DFT results

PBEsol run on LiMoOsAl (#216) finished: Voigt-Reuss-Hill Poisson ratio ν_VRH = 0.288, speed of sound (longitudinal, polycrystalline) = 5.840 km/s, shear sound speed (polycrystalline) = 3.186 km/s, Debye temperature from elastic constants = 443.3 K
PBEsol run on LiBa2TiO6 (#225) finished: Voigt-Reuss-Hill Poisson ratio ν_VRH = 0.371, speed of sound (longitudinal, polycrystalline) = 4.740 km/s, shear sound speed (polycrystalline) = 2.145 km/s, Debye temperature from elastic constants = 305.8 K
PBEsol run on Sr2TiAlO6 (Fm-3m) finished: Voigt-Reuss-Hill Poisson ratio ν_VRH = 0.249, speed of sound (longitudinal, polycrystalline) = 7.865 km/s, shear sound speed (polycrystalline) = 4.550 km/s, Debye temperature from elastic constants = 669.0 K
PBEsol run on HfAuAl (F-43m) finished: Voigt-Reuss-Hill Poisson ratio ν_VRH = 0.297, speed of sound (longitudinal, polycrystalline) = 4.452 km/s, shear sound speed (polycrystalline) = 2.391 km/s, Debye temperature from elastic constants = 293.1 K